Calculated properties

Compound  Case  Functional  Remark  s-orbital spin population in the atom's PAW sphere [electrons]  p-orbital spin population in the atom's PAW sphere [electrons]
a-InGaZnO4  O atom (neighbours Ga at 1.84 Å (which has 4 O), Zn at 1.95 Å (4 O), In at 2.12 Å (4 O); 3.2 Å from the defect) at an O vacancy (charge +1; the missing O was bonded to 1 In and 3 Zn; nearest metals Zn at 2.0 Å, In at 2.1 Å, Zn at 2.2 Å, Zn at 2.5 Å and Zn at 3.4 Å)  DFT-r2SCAN  a learned potential made the glass; it may ionize in a larger cell; this form is never the stable one in HSE06  0.006  0.048